First-principles data

MgSc2Te4 in Ama2 by sX-LDA => calculated lowest direct band-gap energy E_dir 1.909 eV
CuZnHgBSe4 in I-4, No. 82, +0.5% uniaxial strain along [100] by HSE06 => calculated lowest direct band-gap energy E_dir 1.296 eV, hole conductivity effective mass (directional harmonic mean) 0.315 m0